First-principles data

formula  method  remark  log10 of the forward rate coefficient in s⁻¹ at 200 °C  log10 of the forward rate coefficient in s⁻¹ at 300 °C  log10 of the forward rate coefficient in s⁻¹ at 400 °C
MoO(CH₃)Cl₃* dissociation into MoOCl₃* and CH₃* on Mo(111)  harmonic transition-state theory on RPBE//rev-vdW-DF2  only an estimate, as no saddle converged; a reactant or product has no intact minimum; further bonds break past the saddle  5.2  6.9  8.0